DFT-r2SCAN gives ordered Hf0.75Ti0.25C (space group Pm-3m, no. 221) a density of states within about 0.4 eV of the Fermi energy of 0.127 states/eV per atom. DFT-PBE predicts that C substituting for N (site 1 of 3) in HfZrTiN3 (space group Imm2) (16.7% C) has a density of states within about 0.4 eV of the Fermi energy of 0.333 states/eV per atom. PBE+D3(BJ) predicts that CSi3 (space group P-4m2, no. 115) has a density of states within about 0.4 eV of the Fermi energy of 0.141 states/eV per atom. DFT-PBEsol predicts that LiPdGa2 (space group Fm-3m, no. 225) has a density of states within about 0.4 eV of the Fermi energy of 0.230 states/eV per atom. DFT (LDA) gives a neutral vacant Mo site in NbMoS4 (space group P-6m2, no. 187) (simulation box of 24 atoms) a density of states within about 0.4 eV of the Fermi energy of 0.715 states/eV per atom. optB88-vdW gives Ga4P3N (space group P-43m) a density of states within about 0.4 eV of the Fermi energy of 0.042 states/eV per atom and a mixing energy relative to GaN and GaP in the F-43m structure of 147.3 meV atom⁻¹. DFT-r2SCAN predicts that Au substituting for Co (site 4 of 4) in TiTaCo8Cu2 (space group R3m) (12.5% Au) (remark: doubtful) has a density of states within about 0.4 eV of the Fermi energy of 0.815 states/eV per atom, a spin polarisation near the Fermi level of -44.34 %, a total spin moment per cell of 9.329 Bohr magnetons and a maximum atom-resolved spin moment of 1.780 Bohr magnetons. DFT-r2SCAN gives a Sn atom occupying a Ti lattice site (site 2 of 2) in ordered Zr0.2Ti0.8N (space group C2/m, no. 12) (1 of 12 replaced) a density of states within about 0.4 eV of the Fermi energy of 0.387 states/eV per atom. DFT-PBE predicts that Sn substituting for Si in orthorhombic TiNiSi (space group Pnma) (1 in 8) has a density of states within about 0.4 eV of the Fermi energy of 0.569 states/eV per atom. RPBE gives neutral antisite Si on the Ni sublattice in RuNiSi4 (space group P4/mmm, no. 123) (simulation box of 24 atoms) a density of states within about 0.4 eV of the Fermi energy of 0.279 states/eV per atom. DFT (LDA) gives a Cl atom occupying a S lattice site (site 4 of 4) in Mo3ReS8 (space group Pmm2, no. 25) (12.5% Cl doping) (remark: doubtful: the average over energy may be far from the value at the Fermi level itself, and can even change the other way) a density of states within about 0.4 eV of the Fermi energy of 0.437 states/eV per atom. DFT-r2SCAN gives a Ni atom occupying a Cu lattice site in CuInSTe (space group R3m, no. 160) (1 of 7 replaced) a density of states within about 0.4 eV of the Fermi energy of 0.275 states/eV per atom.